We ran r2SCAN+D3(BJ)-ATM+SOC on Rh3Ag2Sb (#164) and found that its volume is 15.6 Å³/atom. We ran PET-MAD-S 1.6 (machine-learned potential) on Ga3AsN2 (Cmc21) and found that its volume is 14.4 Å³/atom. We ran PBEsol on YScAl2O6 (#148) and found that its volume is 11.7 Å³/atom. When MgCd4Se2Te3 (#160) (under an applied pressure of 6 GPa) is calculated with vdW-DF2, the volume is 31.3 Å³/atom.